* trigonal MnSrTeO<sub>6</sub> in P312: PBEsol elastic Debye temperature 442.7 K
* monoclinic Ge<sub>5</sub>Si in P2<sub>1</sub>/m: PET-MAD-S 1.6 (machine-learned potential) elastic Debye temperature 337.2 K
* orthorhombic intermetallic Fe<sub>4</sub>Co<sub>4</sub>Pt in Imm2: EAM (force field) elastic Debye temperature 271.3 K
* YCu2Si2 in Fmmm: HSE06 elastic Debye temperature 494.4 K
* orthorhombic Al<sub>5</sub>N<sub>2</sub>AsSb<sub>2</sub> in Imm2: SevenNet-0 (machine-learned potential) elastic Debye temperature 267.6 K
* tetragonal intermetallic Sc<sub>2</sub>RhZn in P4/mmm: PBEsol elastic Debye temperature 342.8 K
* cubic intermetallic Ni<sub>2</sub>In<sub>3</sub>Sn in Pn-3m: HSE06 elastic Debye temperature 293.2 K
* monoclinic scandium niobium oxide (ScNbO<sub>4</sub>) in C2/c: PBEsol elastic Debye temperature 495.2 K
* monoclinic gadolinium bismuth sulfide (GdBiS<sub>3</sub>) in Cm: MACE-MPA-0 (machine-learned potential) elastic Debye temperature 155.5 K
* tetragonal titanium ruthenium nickel antimonide (Ti<sub>2</sub>RuNiSb<sub>2</sub>) in I-42d: PBEsol elastic Debye temperature 373.1 K
* orthorhombic manganese cobalt aluminum boride (MnCoAlB<sub>2</sub>) in Amm2: PBEsol elastic Debye temperature 741.2 K
* orthorhombic yttrium niobium oxide (Y<sub>3</sub>NbO<sub>7</sub>) in C222<sub>1</sub>: r2SCAN elastic Debye temperature 549.6 K
* orthorhombic gold zinc germanide (Au<sub>4</sub>ZnGe) in Fddd: PBEsol elastic Debye temperature 134.7 K
* tetragonal intermetallic SrZrPd<sub>2</sub> in P4/mmm: PBEsol elastic Debye temperature 243.4 K
* LaAuSi in P-6m2: PBEsol elastic Debye temperature 256.2 K
* tetragonal ordered Hf<sub>0.5</sub>Zr<sub>0.5</sub>IrSb in P-42m: PET-OMat-S (machine-learned potential) elastic Debye temperature 273.6 K
* CoRuPt2Ni6Al6 in Imm2: MACE-MPA-0 (machine-learned potential) elastic Debye temperature 356.6 K
* orthorhombic intermetallic V<sub>2</sub>IrRh<sub>5</sub> in Amm2: PET-OMAD-S (machine-learned potential) elastic Debye temperature 474.8 K
* orthorhombic intermetallic Zr<sub>2</sub>Al in Cmcm: PBEsol elastic Debye temperature 384.5 K
* monoclinic ordered InAs<sub>0.25</sub>Sb<sub>0.75</sub> in C2/m: PBEsol elastic Debye temperature 182.9 K
* orthorhombic ordered Al<sub>0.5</sub>Ga<sub>0.5</sub>BiO<sub>4</sub> in Immm: vdW-DF3-opt2 elastic Debye temperature 463.6 K
* orthorhombic magnesium vanadium oxide (MgVO<sub>3</sub>) in Cmcm: r2SCAN elastic Debye temperature 489.4 K
* AuAsO4 in C2/c: r2SCAN elastic Debye temperature 214.3 K
* trigonal barium strontium sulfide (Ba<sub>2</sub>SrS<sub>3</sub>) in P-3m1: AM05 elastic Debye temperature 274.1 K